[DFT (PBEsol)] ordered AlTa₀.₅Nb₀.₅Se₄ [Immm]: average volume per atom = 22.6 Å^3/atom
[PET-OMAD-S (machine-learned potential)] Cd₂AgZn [Pm]: B_0 = 79 GPa
[DFT (PBEsol)] TaAu₂ [I4/mmm]: E_form = -0.02 eV/atom
[r2SCAN meta-GGA] AuCu₂SbS₄ [I4̄2m]: average volume per atom = 20.6 Å^3/atom
[r2SCAN meta-GGA] TaN [P-62m], at 8 GPa: electronic density of states near the Fermi level (within about 0.2 eV) = 0.082 states/eV per atom
[r2SCAN meta-GGA] AgSr₂LaSe₄ [P2/m], same cell size and shape as NaSr₂LaSe₄ (remark: without LO-TO splitting): highest optical phonon frequency at Γ = 170 1/cm
[DFT (PBEsol)] ordered InP₀.₂₅As₀.₇₅ [Pmm2]: E_form = -0.20 eV/atom
[r2SCAN meta-GGA] D022-MgAl₃ [I4/mmm]: average volume per atom = 17.3 Å^3/atom
[DFT (PBEsol)] ordered Cd₀.₈Hg₀.₂Se [I4̄m2]: G_Hill = 15.21 GPa, Hill-averaged Young's modulus = 41.58 GPa, C11 = 77.41 GPa, C12 = 32.49 GPa, C13 = 46.05 GPa, C33 = 62.76 GPa
[r²SCANh] GaAl2BN4 [I-42m]: computed E_gap = 4.36 eV
[MS-PBEl] CdGaSbSe [R3m], (0001) plane strained biaxially by -1%: average volume per atom = 28.9 Å^3/atom
[HSE06 hybrid DFT] BaCd₂O₃ [P3̄m1], same cell size and shape as SrCd₂O₃: computed minimum vertical band gap = 2.431 eV
[PBEsol+D3(BJ)] aluminum antimonide, under 3 GPa pressure: computed E_gap = 1.00 eV; vs lab value: AlSb (cubic, F-43m) at ambient pressure: band gap 1.62 eV (298 K)
[evGW0@r²SCAN] silver indium telluride [I4̄2m]: computed E_gap = 1.94 eV; vs lab value: AgInTe2 (chalcopyrite, I-42d): band gap 0.95 eV (thermal gap at 0 K)
[r²SCAN+rVV10] TiW2 [Fd-3m]: computed E_gap = 0.00 eV
[HSE06 hybrid DFT] La₂SeSF₂ [Imm2]: computed E_gap = 2.36 eV